First-principles data

[GGA-PBEsol] amorphous Si3N4 with 4.3 NH2/nm² and 4.3 NH/nm², band of the antisymmetric C-H stretch of CH3 bonded to N (the highest in wavenumber of 3 such; 2 modes per cell) at the reacting site after the step N-H* + Hf(NMe2)4 → N-Hf(NMe2)3* + HNMe2, 1.2 nm² surface cell (remark: one small patch, and a learned potential made the glass; the product may have lower forms): mean length of the bonds involved in the stretch = 1.103 Å
[r2SCAN+rVV10] low-density amorphous SiO2, one NO molecule, at one cell's bottleneck, in a ring of 8 Si and 8 O atoms, centred 2.39 Å from the nearest atom of the undisturbed glass, closest contact N to O 2.58 Å (remark: the glass is a bond-switching model; the search can miss sites where the gas takes an electron or reacts): hop distance over the barrier = 4.3 Å, largest net atomic displacement in the glass network on barrier crossing = 0.3 Å, activation energy for that single hop out of the shallower well (coarser computational settings) = 0.30 eV, single-hop migration barrier from the deeper site (coarser settings) = 0.56 eV
[r2SCAN-D4//ωB97X-D3(BJ)] gas-phase ion-pair formation e⁻ + AlCl2(hmds) → AlCl(hmds)⁺ (rearranged) + Cl⁻ + e⁻, hmds: bis(trimethylsilyl)amido (remark: not checked against measurements): thermodynamic threshold (T = 0 K) = 7.44 eV
[GGA-PBEsol] Ru_5 cluster on monolayer MoTe2, not reacted with the substrate (remark: the same calculation in r2SCAN+rVV10 missed its lab check; rests on an intact structure that is metastable against reacting with the surface; the flat form isn't level): flat-lying to heaped or upright conversion energy = -0.84 eV